First-principles data

When CoO₆Pd₂Zr (space group P1) is calculated with r2SCAN+U, the total magnetic moment per atom is 0.00 μB/atom.

When V8BC13H13Se16 (space group P3) (double counting: fixed, bands: pbesol, kelvin: 600) is calculated with PBEsol+DMFT at 600 K with a fixed double counting, the share of the density of states projected onto magnetic ions at the poorer gap edge in dynamical mean-field theory (0 if there is no gap or a wide band sets it) is 0.00 %.

We ran r2SCAN+U on Ni₂O₄Pt (space group Pbam) (remark: not an altermagnet) and found that its spin polarisation of the current along its most favourable direction is 0.00 %, its largest altermagnetic band splitting is 0.00 eV and its avg. altermagnetic splitting ΔE_avg is 0.000 eV.

We ran r2SCAN+rVV10 on ZrSi2S6 (space group P21/c) and found that its crystal density is 2.71 g cm⁻³, its formation energy with respect to competing phases is 13 meV per atom and its E_coh per atom is 4.87 eV per atom.

We ran r²SCAN on RuSi₃ (space group P1) and found that its calculated lowest direct bandgap is 0.22 eV.

We ran r²SCAN on BGaNa₂O₄ (space group P-1) and found that its volume is 10.9 Å³ per atom.

When Sc2MoO5 (space group C2/m) is calculated with r²SCAN, the crystal density is 4.80 g cm⁻³, the formation energy with respect to competing phases is 44 meV per atom and the E_coh per atom is 6.64 eV per atom.

We ran r²SCAN on the (01-18) facet of Mn₄PtRh₃ (space group R-3m) and found that its electron work function is 4.55 eV.

We ran r²SCAN on LaTi4Pd2 (space group P4/nmm) (remark: the magnetic order is undecided) and found that its total magnetic moment per atom is 0.21 μB/atom.

We ran r²SCAN on Li₂Mg₃Mo₆N₁₂V (space group P-31m) and found that its crystal density is 6.50 g cm⁻³, its formation energy with respect to competing phases is 2 meV per atom, its E_coh per atom is 5.35 eV per atom and its density of states at the Fermi energy is 0.05 per eV per atom.

When NaHgSb (space group P63mc) is calculated with r²SCAN, the total magnetic moment per atom is 0.00 μB/atom.

When Au₂O₅Ru (space group P2₁/c) is calculated with r²SCAN, the crystal density is 9.97 g cm⁻³, the formation energy with respect to competing phases is 89 meV per atom, the E_coh per atom is 3.87 eV per atom and the density of states at the Fermi energy is 0.39 per eV per atom.

We ran HSE on CoN₂ (cobalt pernitride) (space group Pa-3) and found that its calculated E_gap is 0.00 eV.

When O₆Ru₂S (space group P2₁/c) is calculated with r2SCAN+U, the calculated lowest direct bandgap is 1.56 eV.

When Lu₂MoO₅ (space group Cmcm) is calculated with r²SCAN, the calculated E_gap is 0.00 eV.

When Fe2O3 (γ, Fd-3m) is measured, the saturation moment per atom is 0.48 μB (per Fe8/3O4 formula unit). When Fe₂O₃ (iron sesquioxide) (space group P1) is calculated with r2SCAN+U, the total magnetic moment per atom is 0.87 μB/atom.